Simulation summary

LAK ΔSCF on r2SCAN geometries run on reduced-density amorphous InGaZnO₄ (ρ = 5.24 g cm⁻³), In atom (with a share of the trapped electrons; neighbours O at 2.09, 2.18, 2.19 and 2.19 Å; nearest metal In at 2.86 Å; 2.59 Å from the defect) at interstitial H (charge -1; as a hydroxyl; nearest metals In at 2.6 Å, Zn at 2.6 Å, Ga at 3.0 Å, Ga at 3.0 Å and Ga at 3.1 Å) (remark: not checked against measurements; a learned potential made the glass; metals trap two of the electrons, and in HSE06 such forms are almost never as stable as charge +1; without the cell's charged background, about 0.2 eV higher per unit of positive charge) finished: In 3d binding energy relative to the average for indium in the defect-free film = -0.40 eV